- TaNi2 [I4/mmm]: r2SCAN plasma frequency 4.29 eV, rms Fermi velocity 4.82 ×10⁵ m/s, resistivity times mean free path 13.4 ×10⁻¹⁶ Ω m², lowest plasma frequency 3.89 eV, highest plasma frequency 4.47 eV, resistivity times mean free path along best axis 12.3 ×10⁻¹⁶ Ω m²
- Ba1 Ga1 Ir1 Ni1 [R3m, No. 160]: r2SCAN plasma frequency 2.27 eV, rms Fermi velocity 2.69 ×10⁵ m/s, resistivity times mean free path 29.8 ×10⁻¹⁶ Ω m², lowest plasma frequency 1.05 eV, highest plasma frequency 2.68 eV, resistivity times mean free path along best axis 21.9 ×10⁻¹⁶ Ω m²
- Sc3Cu4Ge2Si2 [Immm]: r2SCAN plasma frequency 3.16 eV, rms Fermi velocity 5.78 ×10⁵ m/s, resistivity times mean free path 30.2 ×10⁻¹⁶ Ω m², lowest plasma frequency 2.34 eV, highest plasma frequency 3.76 eV, resistivity times mean free path along best axis 23.9 ×10⁻¹⁶ Ω m²
- Ag1 La2 Sb1 [P4/mmm, No. 123]: r2SCAN+rVV10 plasma frequency 3.40 eV, rms Fermi velocity 4.45 ×10⁵ m/s, resistivity times mean free path 20.4 ×10⁻¹⁶ Ω m², lowest plasma frequency 3.16 eV, highest plasma frequency 3.83 eV, resistivity times mean free path along best axis 15.7 ×10⁻¹⁶ Ω m²